{"compound": "BaAl₂TiO₆", "space_group": "No. 155", "method": "GGA-PBE", "density [g/cc]": 4.975, "average nearest-neighbor distance [Å]": 1.937, "lattice constant a [Å]": 5.348, "c-axis length [Å]": 13.54, "mean bond length between the Ti site and its 3 nearest neighbours [Å]": 1.907}